Calculated properties

F-Ge(100) surface (2×1, 1 F on each dimer atom), etch step Br2(g) → Br (on a further Ge and a further Ge) + Br (on the site's own Ge), with the surface's Ge-Ge parted, and Ge-F formed (the first reaction of Br2 near the Ge-Ge back bond of (*Ge)2GeF2; once the site has reacted with 1 F2), simulation box with 1.28 nm² in-plane area by transition-state theory on r2SCAN+rVV10 (remark: this method missed its lab check on barriers; another bond may react more easily) => log10 of the reaction rate per free site in s⁻¹ from the gas phase at 1 Torr and 25 °C -0.8, log10 of the reaction rate per free site in s⁻¹ from the gas phase at 1 Torr and 250 °C 0.2, log10 of the reaction rate per free site in s⁻¹ from the gas phase at 1 Torr and 600 °C 0.9, log10 of the forward rate constant (s⁻¹) at 25 °C, starting from the adsorbed reactant 4.8, log10 of the forward rate constant (s⁻¹) at 250 °C, starting from the adsorbed reactant 7.9, log10 of the forward rate constant (s⁻¹) at 600 °C, starting from the adsorbed reactant 9.5
(101)-oriented alpha-cristobalite SiO₂ with a silanol number of 4.9 OH/nm2 (all single silanols), reaction O-GaEt2* + H → O-GaEt(CH2CH2)* + H2 (hydrogen abstraction by a radical; following O-H* + GaEt3 → O-GaEt2* + C2H6; the grafted Ga is bonded to one O and one OH of the surface), simulation box cross-sectional area: 1.63 nm2 by transition-state theory on HSE06-D3(BJ)//r2SCAN+rVV10 (remark: not checked against measurements) => log10 of the reaction rate per free site (s⁻¹) from the gas phase at 1 Torr and 100 °C 3.8, log10 of the reaction rate per free site (s⁻¹) from the gas phase at 1 Torr and 200 °C 4.2, log10 of the reaction rate per free site (s⁻¹) from the gas phase at 1 Torr and 300 °C 4.5, log10 of the reaction rate per free site (s⁻¹) from the gas phase at 1 Torr and 400 °C 4.7